lanthanum nitride [P6₃/mmc, #194] by DFT (PBEsol) => formation energy -1.31 eV per atom [expt.: LaN (Fm-3m): formation enthalpy -303 kJ/mol, or -1.57 eV/atom (298 K)]
K-Rb-Au compound KRbAu₂ [P4/mmm, #123] by hybrid DFT (HSE06) (remark: doubtful: it includes the strain energy of another functional's geometry) => formation energy -0.21 eV per atom
Hg₆SeTe₅ [Pmm2, #25] by DFT (PBEsol) => formation energy -0.15 eV per atom
manganese iron gold carbide (MnFeAuC) [P2/m, #10] by PET-OMat-S (machine-learned potential) => formation energy 0.00 eV per atom